Crystal, System, Method, Remark, Thermochemical threshold energy at 0 K [eV]
CF2CFO⁺ + CF3 + 2e⁻ channel in electron ionization of gas-phase C2F5COF, parent molecule: pentafluoropropionyl fluoride, PBE0-D3(BJ)//ωB97X-D3(BJ), -, 12.98
the gas-phase dissociative ionization e⁻ + Sn(SMe)4 → Sn(SMe)3⁺ + SMe + 2 e⁻, -, ωB97M-V//ωB97X-D3(BJ), not checked against measurements, 9.37
gas-phase dissociative electron attachment e⁻ + Hnacnac → CH3NC(CH3)CHCCH3⁻ + NHMe, "parent molecule: N,N'-dimethyl-2,4-pentanediimine (enamine)", r2SCAN-D4//ωB97X-D3(BJ), not checked against measurements, 3.13
the gas-phase ion-pair formation e⁻ + n-C4F9 → C2F5⁻ + C2F4⁺ + e⁻, parent molecule: nonafluorobutyl radical, ωB97M-V//ωB97X-D3(BJ), not checked against measurements, 9.40
gas-phase negative ion formation via e⁻ + InH3(CO) → InH2(CO)⁻ + H, -, r2SCAN-D4//ωB97X-D3(BJ), not checked against measurements, 1.41
gas-phase dissociative electron attachment e⁻ + TiF2(NMe2)2 → TiF2(NMe2) + NMe2⁻, -, PBE0-D3(BJ)//ωB97X-D3(BJ), not checked against measurements, 2.64
dissociative electron capture by ZrF yielding Zr⁻ + F in the gas phase, -, r2SCAN-D4//ωB97X-D3(BJ), not checked against measurements; a ground state's spin is unsure; an atom's spin-orbit lowering may be too small, 5.82
the gas-phase dissociative ionization e⁻ + AlMe3(C2H4) → AlMe3 + C2H4⁺ + 2 e⁻, -, ωB97M-V//ωB97X-D3(BJ), not checked against measurements, 10.54